{"compound": "SbIn3Se6", "space_group": "P21/m", "method": "r²SCAN", "density [g/cm³]": 5.591, "mean distance to the nearest neighbour [Å]": 2.626, "lattice constant a [Å]": 11.26, "lattice constant b [Å]": 4.052, "lattice constant c [Å]": 13.31, "β of the conventional cell [°]": 113.2}
{"compound": "V3Mn4Ga", "space_group": "#166", "method": "r²SCAN", "remark": "doubtful", "density [g/cm³]": 6.730, "mean distance to the nearest neighbour [Å]": 2.575, "lattice constant a [Å]": 4.254, "lattice constant c [Å]": 20.89, "mean distance from the Ga site to its 14 nearest neighbours [Å]": 2.777}
{"compound": "NaCd2InS4", "space_group": "#121", "method": "GGA-PBEsol", "density [g/cm³]": 3.987, "mean distance to the nearest neighbour [Å]": 2.509, "lattice constant a [Å]": 6.033, "lattice constant c [Å]": 11.24, "mean distance from the Na site to its 4 nearest neighbours [Å]": 2.687}
{"compound": "HgZn3Se3Te", "space_group": "#44", "method": "HSE06", "density [g/cm³]": 6.067, "mean distance to the nearest neighbour [Å]": 2.526, "lattice constant a [Å]": 8.383, "lattice constant b [Å]": 8.393, "lattice constant c [Å]": 11.84, "mean distance from the Hg site to its 4 nearest neighbours [Å]": 2.686}
{"compound": "Ba3Mn2O7", "space_group": "Imm2", "method": "r²SCAN", "density [g/cm³]": 6.380, "mean distance to the nearest neighbour [Å]": 2.086, "lattice constant a [Å]": 3.891, "lattice constant b [Å]": 20.95, "lattice constant c [Å]": 4.049, "mean distance from the Mn site to its 6 nearest neighbours [Å]": 1.969}
{"compound": "WCo2Cu", "space_group": "#139", "system": "at 5 GPa", "method": "GGA-PBEsol", "density [g/cm³]": 13.35, "mean distance to the nearest neighbour [Å]": 2.492, "mean distance from the Cu site to its 14 nearest neighbours [Å]": 2.648}
{"compound": "V6NiBi2", "space_group": "#189", "method": "GGA-PBEsol", "density [g/cm³]": 9.181, "mean distance to the nearest neighbour [Å]": 2.475, "lattice constant a [Å]": 7.088, "lattice constant c [Å]": 3.252, "mean distance from the V site to its first shell of neighbours [Å]": 2.838}
{"compound": "Cs3In3Sb2", "space_group": "#166", "method": "r²SCAN", "density [g/cm³]": 5.234, "mean distance to the nearest neighbour [Å]": 3.423, "lattice constant a [Å]": 6.363, "lattice constant c [Å]": 26.78, "mean distance from the Sb site to its 3 nearest neighbours [Å]": 3.184}
{"compound": "YS2", "space_group": "#12", "method": "HSE06", "density [g/cm³]": 3.710, "mean distance to the nearest neighbour [Å]": 2.505, "lattice constant a [Å]": 8.796, "lattice constant b [Å]": 4.295, "lattice constant c [Å]": 7.286, "β of the conventional cell [°]": 95.50, "experiment": "YS2 (phase not stated): density = 4.35 g/cm³ (x-ray)"}
{"compound": "Pb2CoSbO6", "space_group": "Fm-3m", "method": "r²SCAN", "remark": "doubtful: the cells may be in different spin or electronic states, so their differences needn't come from the stated change", "density [g/cm³]": 9.130, "mean distance to the nearest neighbour [Å]": 2.148, "lattice constant a [Å]": 7.952}
{"compound": "Pb5Si3Ge2", "space_group": "#8", "method": "r²SCAN", "density [g/cm³]": 6.928, "mean distance to the nearest neighbour [Å]": 2.567, "lattice constant a [Å]": 23.17, "lattice constant b [Å]": 4.140, "lattice constant c [Å]": 6.568, "β of the conventional cell [°]": 105.7}
{"compound": "SrCaMgIn7", "space_group": "P-4m2", "method": "r²SCAN", "remark": "doubtful: two programs disagree under PBEsol", "density [g/cm³]": 5.665}
{"compound": "Y3ZnN", "space_group": "#123", "method": "GGA-PBEsol", "density [g/cm³]": 5.696, "mean distance to the nearest neighbour [Å]": 2.526, "lattice constant a [Å]": 3.494, "lattice constant c [Å]": 8.262, "mean distance from the Y site to its first shell of neighbours [Å]": 2.439}
{"compound": "PbCd2S3", "space_group": "P3m1", "method": "HSE06", "density [g/cm³]": 5.123, "mean distance to the nearest neighbour [Å]": 2.595, "lattice constant a [Å]": 4.215, "lattice constant c [Å]": 22.25, "mean distance from the S site to its first shell of neighbours [Å]": 2.619}
{"compound": "NiCd8", "space_group": "I4/mmm", "method": "GGA-PBEsol", "density [g/cm³]": 9.228, "mean distance to the nearest neighbour [Å]": 2.909, "lattice constant a [Å]": 9.049, "lattice constant c [Å]": 4.211, "mean distance from the Cd site to its 12 nearest neighbours [Å]": 3.014}
{"compound": "beta-WC", "method": "r²SCAN", "density [g/cm³]": 15.57, "mean distance to the nearest neighbour [Å]": 2.186, "lattice constant a [Å]": 4.371, "shortest distance from W to another atom [Å]": 2.186, "experiment": "a = 4.266 Å (γ, cubic B1); WC (P-6m2): density = 15.8 g/cm³ (297 K, approximate)"}
{"compound": "RbHg2ScTe4", "space_group": "#23", "method": "r²SCAN", "density [g/cm³]": 5.408, "mean distance to the nearest neighbour [Å]": 2.841, "lattice constant a [Å]": 7.340, "lattice constant b [Å]": 9.093, "lattice constant c [Å]": 9.588, "mean distance from the Sc site to its 4 nearest neighbours [Å]": 2.817}
{"compound": "In2Ga3P2Sb3", "space_group": "#160", "method": "r²SCAN", "density [g/cm³]": 5.198, "mean distance to the nearest neighbour [Å]": 2.567, "lattice constant a [Å]": 4.270, "lattice constant c [Å]": 52.56, "mean distance from the Ga site to its 4 nearest neighbours [Å]": 2.591}
{"compound": "Zr4Se3Te5", "space_group": "#8", "method": "r2SCAN+rVV10", "density [g/cm³]": 5.774, "mean distance to the nearest neighbour [Å]": 2.794, "lattice constant a [Å]": 28.59, "lattice constant b [Å]": 3.842, "lattice constant c [Å]": 6.650, "β of the conventional cell [°]": 102.6}
{"compound": "MnBeZn2S4", "space_group": "#121", "method": "r²SCAN", "density [g/cm³]": 3.592, "mean distance to the nearest neighbour [Å]": 2.215, "lattice constant a [Å]": 5.351, "lattice constant c [Å]": 10.43, "mean distance from the Mn site to its 4 nearest neighbours [Å]": 2.412}
{"compound": "Fe2Al3Ga", "space_group": "#227", "method": "r²SCAN", "density [g/cm³]": 5.484, "mean distance to the nearest neighbour [Å]": 2.432, "lattice constant a [Å]": 10.83, "mean distance from the Ga site to its 12 nearest neighbours [Å]": 2.549}
{"compound": "TiMnFe2Ir2Al2", "space_group": "#42", "method": "GGA-PBEsol", "density [g/cm³]": 10.71, "mean distance to the nearest neighbour [Å]": 2.523, "lattice constant a [Å]": 8.292, "lattice constant b [Å]": 8.293, "lattice constant c [Å]": 11.78}
{"compound": "Au2HgSiSe4", "space_group": "#121", "method": "r²SCAN", "density [g/cm³]": 7.639, "mean distance to the nearest neighbour [Å]": 2.435, "lattice constant a [Å]": 5.935, "lattice constant c [Å]": 11.58, "mean distance from the Au site to its 4 nearest neighbours [Å]": 2.597}
{"compound": "Al2PAs", "space_group": "#115", "method": "r²SCAN", "density [g/cm³]": 3.067, "mean distance to the nearest neighbour [Å]": 2.406, "lattice constant a [Å]": 3.942, "lattice constant c [Å]": 11.14, "mean distance from the Al site to its 4 nearest neighbours [Å]": 2.413}
{"compound": "Sr4Tl2Ge2BiAs", "space_group": "#6", "method": "GGA-PBEsol", "density [g/cm³]": 6.233, "mean distance to the nearest neighbour [Å]": 2.972, "lattice constant a [Å]": 6.998, "lattice constant b [Å]": 4.686, "lattice constant c [Å]": 9.663, "β of the conventional cell [°]": 92.52}
{"compound": "Au12Bi3Sb", "space_group": "#42", "method": "r²SCAN", "density [g/cm³]": 15.50, "mean distance to the nearest neighbour [Å]": 2.865, "lattice constant a [Å]": 9.102, "lattice constant b [Å]": 11.77, "lattice constant c [Å]": 12.45, "mean distance from the Bi site to its 12 nearest neighbours [Å]": 3.211}
{"compound": "RbTaI6", "space_group": "#12", "method": "HSE06+D3", "density [g/cm³]": 4.791, "mean distance to the nearest neighbour [Å]": 2.889, "lattice constant a [Å]": 9.158, "lattice constant b [Å]": 11.34, "lattice constant c [Å]": 7.250, "β of the conventional cell [°]": 108.8}
{"compound": "NaHSe", "space_group": "#9", "method": "GGA-PBEsol", "density [g/cm³]": 2.342, "mean distance to the nearest neighbour [Å]": 1.962, "lattice constant a [Å]": 5.834, "lattice constant b [Å]": 6.580, "lattice constant c [Å]": 7.633, "β of the conventional cell [°]": 94.74}
{"compound": "Sn2In2Te5", "space_group": "P-3m1", "system": "P-3m1 order with 0% unlike pairs", "method": "r2SCAN+rVV10", "density [g/cm³]": 6.513, "mean distance to the nearest neighbour [Å]": 2.994, "lattice constant a [Å]": 4.318, "lattice constant c [Å]": 34.89}
{"compound": "Hg6S5Se", "space_group": "#157", "method": "r²SCAN", "density [g/cm³]": 7.463, "mean distance to the nearest neighbour [Å]": 2.579, "lattice constant a [Å]": 7.325, "lattice constant c [Å]": 6.909, "mean distance from the Hg site to its 4 nearest neighbours [Å]": 2.591}
{"compound": "MgZnSe2", "space_group": "Pmm2", "method": "HSE06", "density [g/cm³]": 4.165, "mean distance to the nearest neighbour [Å]": 2.503}
{"compound": "Mg2SnCdSe4", "space_group": "C2/m", "method": "r²SCAN", "density [g/cm³]": 5.400, "mean distance to the nearest neighbour [Å]": 2.784, "lattice constant a [Å]": 13.41, "lattice constant b [Å]": 4.009, "lattice constant c [Å]": 6.916, "β of the conventional cell [°]": 99.89}